First-principles data

Calculations on HfNbN2 (space group P-3m1) (2 + 2 superlattice) with PBEsol yield a resistivity from phonons at 300 K (in the basal plane) of 61.48 μΩ cm, a resistivity from phonons at 300 K (along c) of 39.30 μΩ cm, an electron-phonon coupling constant λ of 0.524 and an electrons' mean free path at 300 K of 4.463 nm.